With r2SCAN on HSE06 geometries, we obtain for the (C_O + Sc_Zr) complex in monoclinic ZrO2 (charge +1, spin 1, on the O site with 3 Zr at a mean 2.09 Å, about C1 symmetry, nucleus: O with 1 Sc at 2.19 Å and 3 Zr at 2.19 to 2.24 Å, 2.68 Å from the atom with the most spin) (remark: in a test radical the isotropic part was over 25% off the all-electron value) an isotropic ¹⁷O HFCC of -9.07 MHz and an electron–nuclear dipolar coupling constant T for ¹⁷O (A∥ = A_iso + 2T) of -2.53 MHz. With PBEsol on HSE06 geometries, we obtain for the (La_Hf + Ta_Hf) complex in polar orthorhombic HfO2 (space group Pca21, #29) (charge +1, spin 1/2, about C1 symmetry, nucleus: O with 3 Hf at 2.03 to 2.15 Å, 4.54 Å from the atom with the most spin) (remark: a lower, rearranged state exists; the electron may be partly the host's own) an isotropic ¹⁷O HFCC of -2.24 MHz, an electron–nuclear dipolar coupling constant T for ¹⁷O (A∥ = A_iso + 2T) of -6.29 MHz, an electric quadrupole interaction constant eQV_zz/h of O-17 of 1.11 MHz and a spin-up minus spin-down electron count in the atom's Voronoi cell of 0.040 electrons. Calculations on the (C_O + La_Al) complex in α-Al2O3 (space group R-3c, #167) (charge -1, spin 1/2, about C1 symmetry, nucleus: O with 4 Al at 1.85 to 1.95 Å, 2.67 Å from the atom with the most spin) with r2SCAN on HSE06 geometries (remark: in a test radical the isotropic part was over 25% off the all-electron value) yield an isotropic ¹⁷O HFCC of -21.5 MHz and an electron–nuclear dipolar coupling constant T for ¹⁷O (A∥ = A_iso + 2T) of -3.82 MHz. Calculations on the (Si_Hf + Va_O) complex in HfZrO4 (space group Pc, #7) (polar orthorhombic phase, Hf and Zr in alternate (001) planes, charge +1, spin 1/2, on the O site with 2 Hf and 2 Zr at a mean 2.19 Å, about C1 symmetry, nucleus: O with 2 Zr at 2.03 to 2.18 Å and 1 Hf at 2.09 Å, 3.5 Å from the atom with the most spin) with r2SCAN on HSE06 geometries (remark: this charge is never the stable one; in a test radical the isotropic part was over 25% off the all-electron value) yield an isotropic ¹⁷O HFCC of -7.00 MHz and an electron–nuclear dipolar coupling constant T for ¹⁷O (A∥ = A_iso + 2T) of -2.87 MHz. Calculations on a Sc_Hf center in zircon-type HfSiO4 (charge +1, spin 1, about C1 symmetry, nucleus: O with 1 Si at 1.67 Å, 1 Hf at 2.15 Å and 1 Sc at 2.77 Å, 2.87 Å from the atom with the most spin) with DD-PBE0 on HSE06 geometries (remark: a lower, rearranged state exists) yield an isotropic ¹⁷O HFCC of -26.4 MHz, an electron–nuclear dipolar coupling constant T for ¹⁷O (A∥ = A_iso + 2T) of -52.1 MHz, an electric quadrupole interaction constant eQV_zz/h of O-17 of -11.4 MHz and a spin-up minus spin-down electron count in the atom's Voronoi cell of 0.666 electrons. With PBEsol on HSE06 geometries, we obtain for the (F_O + Y_Ge) complex in α-quartz GeO2 (space group P3121, #152) (charge -1, spin 1/2, about C1 symmetry, nucleus: O with 1 Ge at 1.69 Å and 1 Y at 2.09 Å, 3.38 Å from the atom with the most spin) (remark: this charge is never the stable one) an isotropic ¹⁷O HFCC of -17.5 MHz, an electron–nuclear dipolar coupling constant T for ¹⁷O (A∥ = A_iso + 2T) of -1.13 MHz, an electric quadrupole interaction constant eQV_zz/h of O-17 of -6.22 MHz and a spin-up minus spin-down electron count in the atom's Voronoi cell of 0.022 electrons. Calculations on P on Si's site next to S on O's site in α-quartz SiO2 (space group P3221) (charge 0, spin 1/2, about C1 symmetry, nucleus: O with 1 P at 1.59 Å and 1 Si at 1.64 Å, 1.59 Å from the atom with the most spin) with DD-PBE0 on HSE06 geometries (remark: this charge is never the stable one) yield an isotropic ¹⁷O HFCC of -8.79 MHz, an electron–nuclear dipolar coupling constant T for ¹⁷O (A∥ = A_iso + 2T) of -2.90 MHz, an electric quadrupole interaction constant eQV_zz/h of O-17 of -7.56 MHz and a spin-up minus spin-down electron count in the atom's Voronoi cell of 0.013 electrons. With PBEsol on HSE06 geometries, we obtain for the (Ge_Y + H_i) complex in cubic Y2O3 (space group Ia-3, #206) (charge -1, spin 1/2, on the Y site with 6 O at a mean 2.28 Å, about C1 symmetry, nucleus: O with 3 Y at 2.17 to 2.24 Å, 3.18 Å from the atom with the most spin) (remark: this charge is never the stable one) an isotropic ¹⁷O HFCC of -8.48 MHz, an electron–nuclear dipolar coupling constant T for ¹⁷O (A∥ = A_iso + 2T) of -2.80 MHz, an electric quadrupole interaction constant eQV_zz/h of O-17 of 0.79 MHz and a spin-up minus spin-down electron count in the atom's Voronoi cell of 0.022 electrons.